NaCeTiO4 in P4/nmm was studied in r²SCAN+U, where its mean net atomic charge of Na from Bader analysis equals 0.89 e, its mean net atomic charge of Ce from Bader analysis equals 2.11 e, its mean net atomic charge of Ti from Bader analysis equals 2.31 e and its mean net atomic charge of O from Bader analysis equals -1.33 e.
Hf1 N2 Ta1 in No. 57 was studied in r2SCAN, where its ρλ figure of merit along the worst transport axis equals 62.4 ×10⁻¹⁶ Ω m².